Simulation summary

With DFT-HSE06, we obtain for Cd on Bi's site in BiSbTe3 in P2/m (an ordered alloy) a shortest Cd–Te separation, defect charge -1 of 2.94 Å and a displacement of Cd from the lattice site in charge state -1 of 0.10 Å.